trigonal In5SbS9 (space group #157) by optB88-vdW (remark: doubtful: it includes the strain energy of another functional's geometry) => formation energy from the elements -0.64 eV/atom
trigonal ordered MgS0.125Se0.875 (space group #156) by SevenNet-0 (machine-learned potential) => formation energy from the elements -1.27 eV/atom
TaPt2Se4STe (space group Cm) by SevenNet-0 (machine-learned potential) => formation energy from the elements -0.54 eV/atom
monoclinic Nb3VMoC5 (space group #8) by HSE => formation energy from the elements -0.46 eV/atom
tetragonal Ti2Ni2Au (space group #127) by HSE (remark: doubtful: it includes the strain energy of another functional's geometry) => formation energy from the elements -0.45 eV/atom
tetragonal CrCuPd6 (space group #123) by HSE (remark: not the ground state) => formation energy from the elements -0.17 eV/atom
monoclinic PbCd2Se3 (space group #11) by r²SCAN (remark: doubtful: it includes the strain energy of another functional's geometry) => formation energy from the elements -0.58 eV/atom
orthorhombic TaV3Pd4 (space group #25) by MS0 => formation energy from the elements -0.31 eV/atom
cubic CoFe7 (space group #225) by LDA (remark: doubtful: it includes the strain energy of another functional's geometry) => formation energy from the elements 0.27 eV/atom
orthorhombic SbB2NAs2 (space group #44) by SevenNet-l3i5 (machine-learned potential) => formation energy from the elements 0.11 eV/atom
monoclinic Cr2Mo5 (space group #12) by HSE => formation energy from the elements 0.36 eV/atom
Mg2HgCdSe4 (space group P3) by r²SCAN => formation energy from the elements -0.97 eV/atom